Calculated properties

1. MoZrSe$_{4}$, nanosheet, +2% uniaxial strain in its plane, at right angles to a shortest lattice vector: PET-OMAD-S (machine-learned potential) strain energy E$_{s}$ 2.586 meV atom⁻¹, uniaxial stress (tension positive) 1.210 N/m
2. lonsdaleite Si, +3% biaxial strain in the (0001) plane: MACE-MPA-0 (machine-learned potential) strain energy E$_{s}$ 22.58 meV atom⁻¹, mean in-plane stress σ$_{∥}$ (positive = tensile) 5.572 GPa
3. SnSiC2 [P3m1], -3% uniaxial strain along [0001], other dimensions held: PET-MAD-S 1.6+D3(BJ) (machine-learned potential) strain energy E$_{s}$ 16.35 meV atom⁻¹, uniaxial stress σ (positive in tension) -13.70 GPa
4. RuNiSi4 [P4/mmm], +3% biaxial strain in the (110) plane: SevenNet-l3i5 (machine-learned potential) (remark: doubtful: it relaxed to a cell whose proportions differ from the given one's by over 8%) strain energy E$_{s}$ 10.39 meV atom⁻¹, mean in-plane stress σ$_{∥}$ (positive = tensile) 4.280 GPa
5. NiAs-type PtSn [P63/mmc], +2% uniaxial strain along [1-100]: MACE-MPA-0 (machine-learned potential) strain energy E$_{s}$ 1.961 meV atom⁻¹, uniaxial stress σ (positive in tension) 1.510 GPa
6. monoclinic InScN$_{2}$ [C2/m], +1.2% uniaxial strain along [001]: GGA-PBE strain energy E$_{s}$ 1.291 meV atom⁻¹, uniaxial stress σ (positive in tension) 2.937 GPa
7. tetragonal Ni$_{3}$Pt$_{3}$Fe$_{2}$ [P4mm], -2% uniaxial strain along [001]: MACE-MPA-0 (machine-learned potential) strain energy E$_{s}$ 2.889 meV atom⁻¹, uniaxial stress σ (positive in tension) -3.389 GPa
8. tetragonal Ni$_{3}$Co$_{3}$Fe$_{2}$ [P4mm], +3% biaxial strain in the (110) plane: EAM (force field) strain energy E$_{s}$ 17.71 meV atom⁻¹, mean in-plane stress σ$_{∥}$ (positive = tensile) 8.027 GPa
9. Pt4CuAl10 [I4/mmm], +2.4% uniaxial strain along [110]: SevenNet-l3i5 (machine-learned potential) strain energy E$_{s}$ 0.800 meV atom⁻¹, uniaxial stress σ (positive in tension) 0.598 GPa
10. orthorhombic Nb$_{2}$CrCN$_{2}$ [Immm], +3.6% biaxial strain in the (001) plane: PET-OMat-S (machine-learned potential) strain energy E$_{s}$ 36.91 meV atom⁻¹, mean in-plane stress σ$_{∥}$ (positive = tensile) 14.82 GPa
11. orthorhombic Sn$_{2}$Fe [Fmmm], -2% uniaxial strain along [001]: SevenNet-0 (machine-learned potential) strain energy E$_{s}$ 1.836 meV atom⁻¹, uniaxial stress σ (positive in tension) -1.584 GPa
12. alpha-LiAlO2 [R-3m], -0.5% uniaxial strain along [0001]: r²SCAN strain energy E$_{s}$ 0.168 meV atom⁻¹, uniaxial stress σ (positive in tension) -1.353 GPa